Calculated properties

Calculations on an unsupported w-ZnO(0001) film (P6_3mc, 6 cation layers) (2×2 cell, with 1 × (O²⁻ added on the positive face and O²⁻ taken off on the negative face) per 36 Å² cell) with r2SCAN+rVV10 (remark: not checked against measurements) yield an effective coordination number in cation layer 1 (counted from the polarization's positive face) of 3.7, an effective coordination number in cation layer 2 (counted from the polarization's positive face) of 4.0, an effective coordination number in cation layer 3 (counted from the polarization's positive face) of 4.0, an effective coordination number in cation layer 4 (counted from the polarization's positive face) of 4.0, an effective coordination number in cation layer 5 (counted from the polarization's positive face) of 4.0 and an effective coordination number in cation layer 6 (counted from the polarization's positive face) of 3.2.

With r2SCAN+rVV10, we obtain for a substrate-free Hf0.5Zr0.5O2 film with a thickness of 8 cation layers, cut parallel to the (101) plane of the polar Pca21 crystal (polar axis c, Hf and Zr in alternate planes, at +1.5% biaxial strain, with 1 × (OH⁻ added on the positive face and H⁺ added on the negative face) per 38 Å² cell) (remark: not checked against measurements) an effective coordination number in cation layer 1 (counted from the polarization's positive face) of 5.6, an effective coordination number in cation layer 2 (counted from the polarization's positive face) of 6.3, an effective coordination number in cation layer 3 (counted from the polarization's positive face) of 6.8, an effective coordination number in cation layer 4 (counted from the polarization's positive face) of 6.8, an effective coordination number in cation layer 5 (counted from the polarization's positive face) of 6.8 and an effective coordination number in cation layer 6 (counted from the polarization's positive face) of 6.7.